Calculated properties

| compound | space group | functional | result |
|---|---|---|---|
| tetragonal Zr3Zn2In | P4/mmm | r2SCAN | ρλ product along the least favorable axis 29.8 ×10⁻¹⁶ Ω m² |
| orthorhombic VPd3Pt | Cmcm | r2SCAN | ρλ product along the least favorable axis 23.4 ×10⁻¹⁶ Ω m² |
| monoclinic Ti3TaZn | C2/m | r2SCAN | ρλ product along the least favorable axis 32.3 ×10⁻¹⁶ Ω m² |
| triclinic Sn3Bi3Sb | P-1 | r²SCAN+rVV10 | ρλ product along the least favorable axis 13.3 ×10⁻¹⁶ Ω m² |
| tetragonal ScZrGa6 | P4/mmm | r2SCAN | ρλ product along the least favorable axis 14.5 ×10⁻¹⁶ Ω m² |
| monoclinic gallium bismuthide | C2/m | r²SCAN+rVV10 | ρλ product along the least favorable axis 17.9 ×10⁻¹⁶ Ω m² |
| orthorhombic Ta3MoCo2 | Fmm2 | r2SCAN | ρλ product along the least favorable axis 15.7 ×10⁻¹⁶ Ω m² |
| orthorhombic LaNiSi2 | Cmmm | r2SCAN | ρλ product along the least favorable axis 36.4 ×10⁻¹⁶ Ω m² |
| monoclinic SrP5 | P21/m | r2SCAN | ρλ product along the least favorable axis 127 ×10⁻¹⁶ Ω m² |
| C40 vanadium disilicide | - | r2SCAN | ρλ product along the least favorable axis 22.1 ×10⁻¹⁶ Ω m²; transport spin polarisation -15 % |
| tetragonal MgZr2In | I4/mmm | r2SCAN | ρλ product along the least favorable axis 27.5 ×10⁻¹⁶ Ω m² |
| orthorhombic Cu8GaGe2 | Immm | r2SCAN | ρλ product along the least favorable axis 14.0 ×10⁻¹⁶ Ω m² |
| orthorhombic HfZr2Co | Pnma | r2SCAN | ρλ product along the least favorable axis 22.1 ×10⁻¹⁶ Ω m² |
| orthorhombic La4ON3 | Cmmm | r2SCAN | ρλ product along the least favorable axis 24.4 ×10⁻¹⁶ Ω m² |
| monoclinic Ba3PtAg2 | P2/m | r2SCAN | ρλ product along the least favorable axis 42.2 ×10⁻¹⁶ Ω m² |
| Co3Ni | P-6m2 | r2SCAN | ρλ product along the least favorable axis 7.38 ×10⁻¹⁶ Ω m²; transport spin polarisation 57 % |